Calculated properties

## CH4 on Si0.5Ge0.5(100) with mixed Si–Ge dimers, OH on the Si end and H on the Ge end, on alternate sides of the row, associative (non-dissociative) adsorption at 0.82 nm⁻²
r2SCAN+rVV10 results
remark: one random arrangement of the alloy
deformation energy of the surface: 0.02 eV
deformation energy of the adsorbate: 0.00 eV
interaction energy of the deformed adsorbate and surface: -0.19 eV
nonlocal dispersion term of the adsorption energy: -0.10 eV
zero-point energy change on adsorption: 0.04 eV
highest harmonic wavenumber of the adsorbate: 3158 cm-1

## SiI4 on unpassivated RuAl(110), associative (non-dissociative) adsorption at 1.00 nm⁻²
r2SCAN+rVV10 results
remark: at best metastable, as a reacted form is lower in r2SCAN+rVV10
deformation energy of the surface: 0.25 eV
deformation energy of the adsorbate: 2.26 eV
interaction energy of the deformed adsorbate and surface: -5.18 eV
nonlocal dispersion term of the adsorption energy: -0.82 eV
zero-point energy change on adsorption: -0.01 eV
highest harmonic wavenumber of the adsorbate: 341 cm-1

## MeOH adsorbed on amorphous SiO2 with 4.1 OH per nm², associative (non-dissociative) adsorption at 0.69 nm⁻²
r2SCAN+rVV10 results
remark: one small patch, and a learned potential made the glass; the surface is metastable, as it has a lower form
deformation energy of the surface: 0.09 eV
deformation energy of the adsorbate: 0.01 eV
interaction energy of the deformed adsorbate and surface: -0.99 eV
nonlocal dispersion term of the adsorption energy: -0.17 eV
zero-point energy change on adsorption: 0.07 eV
highest harmonic wavenumber of the adsorbate: 3610 cm-1

## N2O on 4H-SiC(0001) terminated by one OH group per surface Si atom, associative (non-dissociative) adsorption at 1.02 nm⁻²
r2SCAN+rVV10 results
remark: an idealized termination
deformation energy of the surface: 0.02 eV
deformation energy of the adsorbate: 0.00 eV
interaction energy of the deformed adsorbate and surface: -0.25 eV
nonlocal dispersion term of the adsorption energy: -0.13 eV
zero-point energy change on adsorption: 0.02 eV
highest harmonic wavenumber of the adsorbate: 2346 cm-1

## SF6 adsorbed on the clean NiSi(010) surface, indexed in the Pnma setting with b shortest, associative (non-dissociative) adsorption at 0.89 nm⁻²
r2SCAN+rVV10 results
remark: the thin slab distorts; the surface is metastable, as it has a lower form; at best metastable, as a reacted form is lower in r2SCAN+rVV10
deformation energy of the surface: 0.00 eV
deformation energy of the adsorbate: 0.00 eV
interaction energy of the deformed adsorbate and surface: -0.26 eV
nonlocal dispersion term of the adsorption energy: -0.20 eV

## atomic O adsorbed on bare TiN(111), ending in Ti, coverage 1.08 per nm²
r2SCAN+rVV10 results
remark: the slab's magnetism is unchecked; the slab's magnetism is probably much exaggerated
deformation energy of the surface: 0.16 eV
interaction energy of the deformed adsorbate and surface: -8.75 eV
nonlocal dispersion term of the adsorption energy: -0.08 eV
zero-point energy change on adsorption: 0.07 eV
highest harmonic wavenumber of the adsorbate: 551 cm-1

## β-Si3N4(0001) surface bearing 6.0 NH2 and 6.0 NH per nm², with adsorbed HfCl4, associative (non-dissociative) adsorption at 0.67 nm⁻²
r2SCAN+rVV10 results
deformation energy of the surface: 0.48 eV
deformation energy of the adsorbate: 0.61 eV
interaction energy of the deformed adsorbate and surface: -2.44 eV
nonlocal dispersion term of the adsorption energy: -0.41 eV
zero-point energy change on adsorption: 0.02 eV
highest harmonic wavenumber of the adsorbate: 361 cm-1

## Ta(NMe2)5 adsorbed on Si(100)-(2×1), with one H on each dimer atom, coverage 0.85 per nm², intact
r2SCAN+rVV10 results
deformation energy of the surface: 0.02 eV
deformation energy of the adsorbate: 0.03 eV
interaction energy of the deformed adsorbate and surface: -0.78 eV
nonlocal dispersion term of the adsorption energy: -0.64 eV

## Rh(111) with adsorbed SF6 and no other surface species or termination layer, associative (non-dissociative) adsorption at 1.01 nm⁻²
r2SCAN+rVV10 results
remark: at best metastable, as a reacted form is lower in r2SCAN+rVV10
deformation energy of the surface: 0.00 eV
deformation energy of the adsorbate: 0.00 eV
interaction energy of the deformed adsorbate and surface: -0.32 eV
nonlocal dispersion term of the adsorption energy: -0.26 eV

## Ni(EtCp)2 adsorbed on hydroxylated α-Al2O3(0001), with 15.3 bridging OH per nm², associative (non-dissociative) adsorption at 0.73 nm⁻²
r2SCAN+rVV10 results
deformation energy of the surface: 0.02 eV
deformation energy of the adsorbate: 0.04 eV
interaction energy of the deformed adsorbate and surface: -1.05 eV
nonlocal dispersion term of the adsorption energy: -0.63 eV

## PhSH adsorbed on Co(0001), with a full layer of H in fcc hollows, associative (non-dissociative) adsorption at 1.19 nm⁻²
r2SCAN+rVV10 results
deformation energy of the surface: 0.01 eV
deformation energy of the adsorbate: 0.00 eV
interaction energy of the deformed adsorbate and surface: -0.68 eV
nonlocal dispersion term of the adsorption energy: -0.50 eV

## AlMe3 adsorbed on AlN(0001), with three F for every four top Al atoms, associative (non-dissociative) adsorption at 1.00 nm⁻²
r2SCAN+rVV10 results
remark: the slab has an unscreened polarization field; a bond of the surface opens
deformation energy of the surface: 1.87 eV
deformation energy of the adsorbate: 2.98 eV
interaction energy of the deformed adsorbate and surface: -8.34 eV
nonlocal dispersion term of the adsorption energy: -0.41 eV